Computed values

The (110) surface plane of LaNiSi₂ (#63) was studied in RPBE, where its RPBE activation energy for CH₄ dissociation from the gas phase equals 0.98 eV, its RPBE transition-state energy for CH₄ dissociation equals 0.98 eV and its RPBE dissociative adsorption energy of CH₄ (adjacent fragments) equals 0.50 eV.